{"formula": "Zr2PbP", "sg": "P63/mmc", "case": "-1.5% biaxial strain in the (10-10) plane", "xc": "r²SCAN", "E_strained − E_unstrained [meV atom⁻¹]": 2.638, "average in-plane normal stress (+ tensile, − compressive) [GPa]": -1.479}
{"formula": "Mg₇S₅Se₂", "sg": "R3̄m", "case": "biaxially strained by -0.8% in the (0001) plane", "xc": "MACE-MPA-0 (machine-learned potential)", "E_strained − E_unstrained [meV atom⁻¹]": 1.171, "average in-plane normal stress (+ tensile, − compressive) [GPa]": -1.281}
{"formula": "V₃Ru₂", "sg": "P4/mmm", "case": "biaxially strained by -2% in the (110) plane", "xc": "r²SCAN", "remark": "doubtful", "E_strained − E_unstrained [meV atom⁻¹]": 14.85}
{"formula": "Ca2AsI", "sg": "P3m1", "case": "+3.38% shear strain between [0001] and [1-100]", "xc": "r²SCAN", "E_strained − E_unstrained [meV atom⁻¹]": -0.025, "shear stress σs [GPa]": -0.006}
{"formula": "SiS", "sg": "Cmc21", "case": "+1.5% uniaxial strain along [100]", "xc": "rVV10", "E_strained − E_unstrained [meV atom⁻¹]": 2.316, "axial stress under uniaxial loading (tensile positive) [GPa]": 2.218}
{"formula": "Al₃B₂Sb₅", "sg": "I4̄m2", "case": "biaxially strained by -3% in the (001) plane", "xc": "GGA-PBEsol", "E_strained − E_unstrained [meV atom⁻¹]": 16.23, "average in-plane normal stress (+ tensile, − compressive) [GPa]": -3.700}
{"formula": "CoNi₂Cu₃Al₆", "sg": "Pm", "case": "biaxially strained by +3% in the (001) plane", "xc": "PET-OMat-S (machine-learned potential)", "E_strained − E_unstrained [meV atom⁻¹]": 12.44, "average in-plane normal stress (+ tensile, − compressive) [GPa]": 5.308}
{"formula": "Sn₄Si₉C", "sg": "Cm", "case": "+1.6% [001] uniaxial strain, lateral dimensions fixed", "xc": "BEEF-vdW", "E_strained − E_unstrained [meV atom⁻¹]": 2.551, "axial stress under uniaxial loading (tensile positive) [GPa]": 2.326}
{"formula": "omega-phase titanium", "case": "[112̄0]–[11̄00] shear strain: +2.4%", "xc": "GFN1-xTB (tight binding)", "E_strained − E_unstrained [meV atom⁻¹]": 1.800, "shear stress σs [GPa]": 1.296}
{"formula": "H-type lanthanum disilicate", "sg": "P1̄", "case": "[010] axis strained uniaxially by +0.75%", "xc": "PET-MAD-S 1.6 (machine-learned potential)", "E_strained − E_unstrained [meV atom⁻¹]": 0.326, "axial stress under uniaxial loading (tensile positive) [GPa]": 1.042}
{"formula": "Rb₂TeSeS₄", "sg": "P1", "case": "[001] axis strained uniaxially by -1.2%", "xc": "PET-OMat-S (machine-learned potential)", "E_strained − E_unstrained [meV atom⁻¹]": 0.147, "axial stress under uniaxial loading (tensile positive) [GPa]": -0.123}
{"formula": "Cu2SiSe3", "sg": "P21/c", "case": "-1.5% biaxial strain in the (001) plane", "xc": "PET-MAD-S 1.6 (machine-learned potential)", "E_strained − E_unstrained [meV atom⁻¹]": 2.557, "average in-plane normal stress (+ tensile, − compressive) [GPa]": -1.273}
{"formula": "Nb₂CrFe₃", "sg": "P6₃/mmc", "case": "+2.4% [0001] uniaxial strain, lateral dimensions fixed", "xc": "PET-OMat-S (machine-learned potential)", "E_strained − E_unstrained [meV atom⁻¹]": 5.065, "axial stress under uniaxial loading (tensile positive) [GPa]": 4.864}
{"formula": "chalcopyrite CuAlS2", "sg": "I-42d", "case": "+4.5% shear strain between [100] and [001]", "xc": "PET-MAD-S 1.6+D3(BJ) (machine-learned potential)", "E_strained − E_unstrained [meV atom⁻¹]": 5.011, "shear stress σs [GPa]": 2.053}
{"formula": "Mg₄TiSnO₈", "sg": "P1̄", "case": "biaxially strained by -0.5% in the (001) plane", "xc": "PET-OMat-S (machine-learned potential)", "E_strained − E_unstrained [meV atom⁻¹]": 0.448, "average in-plane normal stress (+ tensile, − compressive) [GPa]": -1.193}
{"formula": "Cd2ZnS2Te", "sg": "P3m1", "case": "-0.75% uniaxial strain along [1-100]", "xc": "GGA-PBEsol", "E_strained − E_unstrained [meV atom⁻¹]": 0.200, "axial stress under uniaxial loading (tensile positive) [GPa]": -0.311}
{"formula": "C₂Cl₄N₃P", "sg": "Cmcm", "case": "-3% [001] uniaxial strain, lateral dimensions fixed", "xc": "PET-OMat-S+D3(BJ) (machine-learned potential)", "E_strained − E_unstrained [meV atom⁻¹]": 1.683, "axial stress under uniaxial loading (tensile positive) [GPa]": -1.051}
{"formula": "AgZn5", "sg": "Cmmm", "case": "+2.4% biaxial strain in the (001) plane", "xc": "r²SCAN", "remark": "doubtful", "E_strained − E_unstrained [meV atom⁻¹]": 5.349}
{"formula": "Fe7Ni", "sg": "Cmmm", "case": "+2.4% biaxial strain in the (001) plane", "xc": "EAM (force field)", "E_strained − E_unstrained [meV atom⁻¹]": 14.57, "average in-plane normal stress (+ tensile, − compressive) [GPa]": 8.117}
{"formula": "ordered Mg₀.₄Hg₀.₆Te", "sg": "I4̄m2", "case": "+1.6% (001) biaxial strain, out-of-plane dimension fixed", "xc": "SevenNet-0 (machine-learned potential)", "E_strained − E_unstrained [meV atom⁻¹]": 4.144, "average in-plane normal stress (+ tensile, − compressive) [GPa]": 1.108}
{"formula": "Zr4NO", "sg": "I41md", "case": "-1% uniaxial strain along [001]", "xc": "MACE-MPA-0 (machine-learned potential)", "E_strained − E_unstrained [meV atom⁻¹]": 1.079, "axial stress under uniaxial loading (tensile positive) [GPa]": -2.104}
{"formula": "HfTe5", "sg": "Cmcm", "case": "-3% uniaxial strain along [100]", "xc": "r²SCAN+D3(BJ)", "E_strained − E_unstrained [meV atom⁻¹]": 6.622, "axial stress under uniaxial loading (tensile positive) [GPa]": -2.439}
{"formula": "W₂Mo₂Ni", "sg": "P1", "case": "biaxially strained by +1.5% in the (001) plane", "xc": "EAM (force field)", "E_strained − E_unstrained [meV atom⁻¹]": 8.565, "average in-plane normal stress (+ tensile, − compressive) [GPa]": 5.989}
{"formula": "ScInAl2N4", "sg": "P3m1", "case": "-3% uniaxial strain along [0001], other dimensions held", "xc": "GGA-PBEsol", "E_strained − E_unstrained [meV atom⁻¹]": 9.835, "axial stress under uniaxial loading (tensile positive) [GPa]": -8.078}
{"formula": "BiSnPS6", "sg": "R3", "case": "+3% biaxial strain in the (0001) plane, other dimensions held", "xc": "rev-vdW-DF2", "E_strained − E_unstrained [meV atom⁻¹]": 15.19, "average in-plane normal stress (+ tensile, − compressive) [GPa]": 3.554}
{"formula": "Ti₂Pt₃", "sg": "Cmcm", "case": "[001] axis strained uniaxially by +1.6%", "xc": "MEAM (force field)", "E_strained − E_unstrained [meV atom⁻¹]": 3.018, "axial stress under uniaxial loading (tensile positive) [GPa]": 3.845}
{"formula": "CsTaAs2O8", "sg": "C2/m", "case": "-0.5% biaxial strain in the (010) plane", "xc": "r²SCAN", "E_strained − E_unstrained [meV atom⁻¹]": 0.255, "average in-plane normal stress (+ tensile, − compressive) [GPa]": -0.216}
{"formula": "KAgCl3", "sg": "R-3c", "case": "-0.8% biaxial strain in the (0001) plane", "xc": "PET-OMat-S (machine-learned potential)", "E_strained − E_unstrained [meV atom⁻¹]": 0.478, "average in-plane normal stress (+ tensile, − compressive) [GPa]": -0.363}
{"formula": "InAlSe3", "sg": "Cmc21", "case": "+1.5% biaxial strain in the (010) plane", "xc": "r²SCAN+D3(BJ)", "E_strained − E_unstrained [meV atom⁻¹]": 4.076, "average in-plane normal stress (+ tensile, − compressive) [GPa]": 1.695}
{"formula": "AuCuO", "sg": "P2₁/m", "case": "+1% (100) biaxial strain, out-of-plane dimension fixed", "xc": "GGA-PBEsol", "remark": "doubtful: two programs disagree under PBEsol", "E_strained − E_unstrained [meV atom⁻¹]": 1.914}
{"formula": "Mn3Ir", "sg": "I4/mmm", "case": "-1.2% biaxial strain in the (001) plane", "xc": "MACE-MPA-0 (machine-learned potential)", "E_strained − E_unstrained [meV atom⁻¹]": 2.956, "average in-plane normal stress (+ tensile, − compressive) [GPa]": -3.407}
{"formula": "Na₂ZnBr₄", "sg": "Cmmm", "case": "biaxially strained by +1% in the (001) plane", "xc": "PET-MAD-S 1.6 (machine-learned potential)", "E_strained − E_unstrained [meV atom⁻¹]": 0.589, "average in-plane normal stress (+ tensile, − compressive) [GPa]": 0.329}